Computed values

The reaction AlCl2* → AlCl* + Cl* (decomposition of an adsorbed fragment; the group's Cl moves to a surface Si atom that is two bonds from its site, and its Al atom bonds to a surface Si atom that is three or more bonds from its site) at the two atoms of one dimer (Si-AlCl2 and Si-Cl) on otherwise clean silicon (001)-(2×1) surface (A = 2.36 nm² per surface cell) was studied in RPBE//r2SCAN+rVV10 (remark: not checked against measurements; the initial surface has a lower form; the surface rearranged as it relaxed), where its ΔE_rxn equals 0.08 eV and its reaction energy to the product, at the best site found equals -0.57 eV. Within r2SCAN+rVV10//rev-vdW-DF2, Si2Cl6* → SiCl2SiCl3* + Cl* on the Si-terminated tetragonal MoSi2(112) surface (remark: not checked against measurements) is found to have a surface reaction energy ΔE, each adsorbate in its own cell of -1.62 eV. Within RPBE//rev-vdW-DF2, the reaction Al(C2H5)3F* → Al(C2H5)2F* + C2H5* on Al-terminated RuAl(100) (remark: this method puts whole depositions too far uphill) is found to have a surface reaction energy ΔE, each adsorbate in its own cell of -0.31 eV. Within r2SCAN+rVV10//rev-vdW-DF2, the bond scission of adsorbed PF2O that gives PFO* and F* on rhodium (211) (remark: not checked against measurements; the slab's lower magnetic state isn't used) is found to have a surface reaction energy ΔE, each adsorbate in its own cell of -0.10 eV. the reaction Ru(MeCp)2* → Ru(cyclo[C(CH2)CHCHCHCH])(MeCp)* + H* on Ru(0001) was studied in r2SCAN+rVV10//rev-vdW-DF2 (remark: this method puts whole depositions too far uphill), where its surface reaction energy ΔE, each adsorbate in its own cell equals -2.13 eV. the bond scission of adsorbed SiF2 that gives SiF* and F* on molybdenum (111) was studied in optB88-vdW//rev-vdW-DF2 (remark: not checked against measurements), where its surface reaction energy ΔE, each adsorbate in its own cell equals -0.27 eV. the decomposition of chemisorbed or physisorbed SiF2I to surface-bound SiFI and F on Co/Si-terminated CoSi(100) was studied in rev-vdW-DF2 (remark: not checked against measurements), where its surface reaction energy ΔE, each adsorbate in its own cell equals 0.50 eV. Within rev-vdW-DF2 on r2SCAN+rVV10 geometries, the reaction B-C + NH3 → B-NH2 + H-C of one molecule with one B-C bond in a-SiBCN (8 at.% H, Si28B24N54C8H10 supercell) (single representative site, B-C length 1.57 Å, attacked B coordination 2 N + 1 C, leaving C coordination 2 B + 2 Si, angles at C of 108, 113 and 114 deg to the bond) (remark: the same calculation in r2SCAN+rVV10 missed its lab check on reaction energies; the glass is a bond-switching model; this glass's gap and easiest reactions may be those of defects) is found to have an energy of the product minus that of the free molecule plus the empty glass of 0.32 eV. Within r2SCAN+rVV10//rev-vdW-DF2, the reaction IrO(hfac)* → Ir(hfac)* + O* on Ir(111) (hfac: hexafluoroacetylacetonate) (remark: this method puts whole depositions too far uphill) is found to have a surface reaction energy ΔE, each adsorbate in its own cell of 0.26 eV. the reaction Co(CH2CHCH2)* → Co(CH2CHCH)* + H* on Al/Co-terminated CoAl(110) was studied in optB88-vdW//rev-vdW-DF2 (remark: this method puts whole depositions too far uphill; the program warned about an electronic state), where its surface reaction energy ΔE, each adsorbate in its own cell equals 0.12 eV. Within RPBE//rev-vdW-DF2, the reaction SiIN(CH3)2* → N(CH3)2* + SiI* on Si-terminated C49-TiSi2(021) (axes a < c < b) (remark: not checked against measurements) is found to have a surface reaction energy ΔE, each adsorbate in its own cell of -0.34 eV. The reaction Ru(cymene)(chd) → Ru(cymene)* + chd (Ru(cymene)(chd) = (1,3-cyclohexadiene)(p-cymene)ruthenium) on methylated a-SiO2 (SiOCH model) with 2.8 Si-CH3 and 1.4 OH per nm² (A = 1.45 nm² per cell) was studied in rev-vdW-DF2//r2SCAN+rVV10 (remark: not checked against measurements; one patch of a glass that a learned potential made; the slab may have a lower form), where its net reaction energy with reactants and products at infinite separation equals 3.07 eV.